Computed values

According to r²SCAN ΔSCF on r²SCAN+rVV10 geometries, an F atom (in F4W; bonded to W, and to Hf of the surface; F-W 2.25 Å, F-surface Hf 2.06 Å) of the adsorbed product of the step WF5* → WF4* + F* (earlier: WF6 dissociates at its bond to F) on bare monoclinic HfO2(-111) (coverage 0.76 per nm²) (remark: its lab check passed, but had no case like this; the product may have lower forms) has a BE(F 1s) relative to E_vac of the surface prior to adsorption (single-line experimental calibration) of 690.08 eV.